1. Fe2Cu4PtNi (Amm2): LDA average DOS within approximately ±0.4 eV of the Fermi level 0.845 states/eV per atom, spin polarization near E<sub>F</sub> -62.16 %, largest atomic spin magnetic moment 2.816 μB
2. trigonal ordered K<sub>0.5</sub>Li<sub>0.5</sub>NbSe<sub>2</sub> (P-3m1), (11-20) surface, slab thickness = 8.8 Å: PBEsol surface energy per unit area 1.0 J/m^2
3. monoclinic InAlO<sub>3</sub> (C2/m): PBE (remark: doubtful) orientationally averaged effective hole mass (harmonic average) 6.153 m₀
4. trigonal PbSi<sub>2</sub>Ge<sub>3</sub> (P3m1), (11-20) surface, slab thickness = 6.2 Å: PBEsol average DOS within approximately ±0.2 eV of the Fermi level 0.370 states/eV per atom
5. Ga3AsSb2 (P3m1), Sn substituting for Sb (site 1 of 2), under +3% of biaxial strain in the (0001) plane ({111} on the underlying cubic axes), 1 in 8: r2SCAN (remark: doubtful: it includes the strain energy of another functional's geometry) energy of substitution 0.9 eV
6. Sn3PbSeS3 (P4/mmm): r2SCAN+SOC (remark: doubtful: the cell and its end members may not have kept one structure) ΔH<sub>mix</sub> relative to Sn<sub>3</sub>PbSe<sub>4</sub> (Pm-3m) and Sn<sub>3</sub>PbS<sub>4</sub> (Pm-3m) 12.24 meV atom⁻¹
7. Mo2Se3Te (P3m1), neutral Te vacancy, 24-atom cell, from the pure elements: PBE+D3(BJ) formation enthalpy 2.3 eV
8. trigonal AlYO<sub>3</sub> (P3m1), (11-20) surface, slab thickness = 8.3 Å: LDA surface energy per unit area 1.2 J/m^2